PBEsol predicts that InAl4AsSb4 [Imm2] (on the lattice of GaAl4AsSb4) has a mean electron effective mass of 0.17 m_e.

MS-PBEl gives La4Bi3Te [Pmmm] (remark: doubtful: it includes the strain energy of another functional's geometry) an energy relative to the I4/mmm order of 2.410 meV/atom.

r²SCANh gives SrZrN2 [I-42d] a calculated smallest direct gap of 3.478 eV.

MACE-MPA-0 (machine-learned potential) predicts that Ca3Au2AgTl3 [P-62m] has a volume of 25 Å³/atom.

PET-OMat-S (machine-learned potential) gives Fe5GaPb2 [I4/mmm] (remark: without LO-TO splitting) a highest zone-center phonon frequency of 216 cm-1.

PET-OMat-S (machine-learned potential) predicts that FeRh3Ni3 [I4mm] has a volume of 12 Å³/atom.

LDA gives Sr2Pt4AgSb3 [P-4m2] (remark: doubtful) a density of states within about 0.2 eV of the Fermi level of 0.394 states/eV per atom.

PBEsol gives Ti2RuNi2Pt5 [P4/mmm] an elastic constant C13 of 192.7 GPa, an elastic constant C33 of 366.9 GPa, an elastic constant C44 of 139.9 GPa, a largest spin moment on one atom of 0.291 μB, a Poisson's ratio (Hill average) of 0.304 and a longitudinal speed of sound in a polycrystal of 5.089 km/s.

r²SCAN+rVV10 predicts that CrRh5 [P4/mmm] (+1.2% uniaxial deformation along [100]) has a density of states within about 0.2 eV of the Fermi level of 1.099 states/eV per atom.

HISS predicts that LaGe [Cmcm] has a volume of 27 Å³/atom.

PBEsol predicts that CuIn2Bi [R3m] ((0001) in-plane biaxial strain of +1.2%) has a volume of 24 Å³/atom.

PBE0 gives ordered Ba0.25Sr0.5Ca0.25S [Cmmm] ((001) in-plane biaxial strain of -1%) a calculated band gap of 3.9 eV.

MACE-MPA-0 (machine-learned potential) predicts that Al3BP4 [Amm2] has a volume of 19 Å³/atom.

r²SCAN+D3(BJ) gives As4SO7 [P-1] (pressurized to 3 GPa) a longest distance from S to its first shell of neighbours of 2.019 Å and a change in volume of -11.89 %.

r2SCAN predicts that LiBa2O6I [Fm-3m] has a mean electron effective mass of 0.60 m_e.

PBEsol gives La3Al15Zr5O37 [Cc] (remark: doubtful: the cell isn't fully relaxed) a shear modulus (Hill average) of 66.92 GPa, a Young's modulus (Hill average) of 171.8 GPa, a Poisson's ratio (Hill average) of 0.283, a longitudinal speed of sound in a polycrystal of 6.874 km/s and a transverse speed of sound in a polycrystal of 3.779 km/s.